Calculated properties

monoclinic Cs2ThSe3 [C2/m, No. 12] by r2SCAN+rVV10 shifted to the HSE06 gap -> RI (λ = 589 nm, ⊥ ab plane) 2.26, nb(589 nm) 2.32, refractive index n along [100] at λ = 589 nm 2.33
trigonal CsPbDyI6 [P312, No. 149] by r2SCAN+rVV10 shifted to the HSE06 gap -> ordinary refractive index at 589 nm 2.13, c-axis refractive index at 589 nm 2.07
RbK(O2)3 [C2/m] by r2SCAN shifted to the HSE06 gap -> c-axis refractive index at 589 nm 0.32, nb(589 nm) 0.82, refractive index at 589 nm normal to the bc plane 2.99
monoclinic MnH2CPO6 [C2/m, No. 12] by r2SCAN+U shifted to the HSE06 gap -> principal refractive index at 589 nm (53° from a) 1.57, n(589 nm) at 31° from c 1.63, nb(589 nm) 1.70
hexagonal Cs3W2Cl9 [P63/mmc, No. 194] by r2SCAN+U+rVV10 shifted to the HSE06 gap -> ordinary refractive index at 589 nm 1.95, c-axis refractive index at 589 nm 2.05
triclinic C6H15Cl3N3P3 [P-1, No. 2] by r2SCAN+rVV10 shifted to the HSE06 gap -> n(589 nm) at 36° from c 1.77, refractive index at 589 nm for light polarized at 37° to b 1.78, refractive index n along [100] at λ = 589 nm 1.93
zircon-type thulium orthovanadate by r2SCAN shifted to the HSE06 gap -> ordinary refractive index at 589 nm 2.03, c-axis refractive index at 589 nm 2.22
Li4(OH)3I [P21/m] by r2SCAN shifted to the HSE06 gap -> nb(589 nm) 1.62, principal refractive index at 589 nm (7° from a) 1.63, refractive index (589 nm, nearly ⊥ ab plane) 1.64
tetragonal CaCdMnF6 [P42nm, No. 102] by r2SCAN+U shifted to the HSE06 gap -> ordinary refractive index at 589 nm 1.48, c-axis refractive index at 589 nm 1.51
monoclinic Ba5Fe3W2O15 [C2/m, No. 12] by r2SCAN+U shifted to the HSE06 gap -> principal refractive index at 589 nm (13° from a) 2.37, n(589 nm) at 57° from c 2.37, nb(589 nm) 2.40
orthorhombic YPS [Pnma, No. 62] by r2SCAN shifted to the HSE06 gap -> refractive index n along [100] at λ = 589 nm 3.74, nb(589 nm) 3.88, c-axis refractive index at 589 nm 3.18
orthorhombic Ba2AgF6 [Cmce, No. 64] by r2SCAN shifted to the HSE06 gap -> refractive index n along [100] at λ = 589 nm 1.70, nb(589 nm) 1.84, c-axis refractive index at 589 nm 1.77
Na2TiVO5 [Cmc21] by r2SCAN+U shifted to the HSE06 gap -> refractive index n along [100] at λ = 589 nm 2.03, nb(589 nm) 2.06, c-axis refractive index at 589 nm 1.98
monoclinic C10H18N8S2 [C2/c, No. 15] by r2SCAN+rVV10 shifted to the HSE06 gap -> n(589 nm) at 8° from c 1.65, nb(589 nm) 1.71, principal refractive index at 589 nm (axis close to the bc-plane normal) 1.85
monoclinic NaIrF5 [C2/c, No. 15] by r2SCAN shifted to the HSE06 gap -> nb(589 nm) 1.64, n(589 nm) at 24° from c 1.66, principal refractive index at 589 nm (49° from a) 1.66
triclinic (NH4)2Mg3(HPO4)4·8H2O [P-1, No. 2] by r2SCAN+rVV10 shifted to the HSE06 gap -> principal refractive index at 589 nm (42° from a) 1.52, refractive index at 589 nm for light polarized at 32° to b 1.53, n(589 nm) at 7° from c 1.55
tetragonal Sr4SiAs4 [P42/nmc, No. 137] by r2SCAN+rVV10 shifted to the HSE06 gap -> ordinary refractive index at 589 nm 3.48, c-axis refractive index at 589 nm 3.41
trigonal BaCrAsO6 [P312, No. 149] by r2SCAN+U shifted to the HSE06 gap -> ordinary refractive index at 589 nm 2.29, c-axis refractive index at 589 nm 2.15
monoclinic Na2OsO5(O2) [P21, No. 4] by r2SCAN shifted to the HSE06 gap -> refractive index at 589 nm normal to the bc plane 1.77, nb(589 nm) 1.87, c-axis refractive index at 589 nm 2.14
monoclinic KAuH [C2/m, No. 12] by r2SCAN shifted to the HSE06 gap -> nb(589 nm) 2.10, principal refractive index at 589 nm (32° from a) 2.14, n(589 nm) at 31° from c 2.54
rhombohedral zinc hexafluorostannate [R-3, No. 148] by r2SCAN shifted to the HSE06 gap -> ordinary refractive index at 589 nm 1.47, c-axis refractive index at 589 nm 1.48
monoclinic BiCrI6 [C2, No. 5] by r2SCAN+U+rVV10 shifted to the HSE06 gap -> RI (λ = 589 nm, ⊥ ab plane) 2.96, nb(589 nm) 3.07, refractive index n along [100] at λ = 589 nm 3.09
rhombohedral PbSn3Br8 [R-3m, No. 166] by r2SCAN+rVV10 shifted to the HSE06 gap -> ordinary refractive index at 589 nm 2.44, c-axis refractive index at 589 nm 2.35
rhombohedral CdAlSbTe [R3m, No. 160] by r2SCAN+rVV10 shifted to the HSE06 gap -> ordinary refractive index at 589 nm 3.45, c-axis refractive index at 589 nm 3.53
monoclinic RbNa2Mn3(P2O7)2Cl [C2/c, No. 15] by r2SCAN+U shifted to the HSE06 gap -> n(589 nm) at 4° from c 1.64, principal refractive index at 589 nm (axis close to the bc-plane normal) 1.66, nb(589 nm) 1.67
Ca2AgBiS4 [Fmm2] by r2SCAN shifted to the HSE06 gap + SOC -> refractive index n along [100] at λ = 589 nm 3.35, nb(589 nm) 3.15, c-axis refractive index at 589 nm 3.25
rhombohedral Cs3TeO3F3 [R3, No. 146] by r2SCAN shifted to the HSE06 gap -> ordinary refractive index at 589 nm 1.64, c-axis refractive index at 589 nm 1.63
NaPb2YBr8 [P2/m] by r2SCAN shifted to the HSE06 gap + SOC -> n(589 nm) at 38° from c 2.13, principal refractive index at 589 nm (39° from a) 2.15, nb(589 nm) 2.15
hexagonal Na3Sr3Bi2P [P-62m, No. 189] by r2SCAN shifted to the HSE06 gap + SOC -> ordinary refractive index at 589 nm 3.84, c-axis refractive index at 589 nm 3.27
orthorhombic Li5MoBr8 [Cmmm, No. 65] by r2SCAN+U shifted to the HSE06 gap -> refractive index n along [100] at λ = 589 nm 1.98, nb(589 nm) 1.98, c-axis refractive index at 589 nm 2.00
rhombohedral CaTiTa(PO4)3 [R3c, No. 161] by r2SCAN+U shifted to the HSE06 gap -> ordinary refractive index at 589 nm 1.86, c-axis refractive index at 589 nm 1.89
orthorhombic CaGdCuSe2S [Cmcm, No. 63] by r2SCAN shifted to the HSE06 gap -> refractive index n along [100] at λ = 589 nm 2.89, nb(589 nm) 2.83, c-axis refractive index at 589 nm 2.84